First-principles data

| Compound | Space group | Theory | Density of states at the Fermi level with spin-orbit coupling [per eV per atom] |
|---|---|---|---|
| LaAu2Zn3 | P6/mmm | r2SCAN | 0.55 |